Within r²SCAN+rVV10, Na2Mg(SO3)2·2H2O [P-1, no. 2] is found to have a distance between the nearest hydrogen and oxygen atoms of 0.99 Å, a distance between the nearest sulfur and oxygen atoms of 1.54 Å, a distance between the nearest magnesium and oxygen atoms of 2.06 Å and a distance between the nearest sodium and oxygen atoms of 2.34 Å.

Within r2SCAN meta-GGA, the calcium silver antimonide CaAgSb [P-62m, no. 189] is found to have a density of states at the Fermi level of 0.003 per eV per atom.

Within HSE06 hybrid DFT, CuZnAs2O7 [P21/c, no. 14] is found to have a largest absolute integrated magnetization in any Cu atomic sphere of 0.78 μ_B.

Within r2SCAN meta-GGA, TiNbMnFe [P4mm] is found to have an interband contribution to ε_2 at 0.5 eV of 48, an interband contribution to ε_2 at 0.75 eV of 43, an interband contribution to ε_2 at 1 eV of 38, an interband contribution to ε_2 at 1.25 eV of 35, an interband contribution to ε_2 at 1.5 eV of 33 and an interband contribution to ε_2 at 2 eV of 38.

Within HSE06 hybrid DFT, Ra2AmF8 [C2/m] is found to have a calculated minimum direct energy gap of 3.49 eV.

Within r²SCAN+rVV10, BaLaAuS3 [Cmcm] is found to have an E(VB) − E(VB−1) of 0.07 eV.

Within r2SCAN meta-GGA, Ca2MgIn intermetallic [Fm-3m, no. 225] is found to have a formation energy from the elements of -0.4 eV per atom.

LaScPd2 intermetallic [P4/mmm, no. 123] was studied in r2SCAN meta-GGA, where its average partial charge on lanthanum by Bader partitioning equals 1.25 e, its average partial charge on scandium by Bader partitioning equals 1.61 e and its average partial charge on palladium by Bader partitioning equals -1.43 e.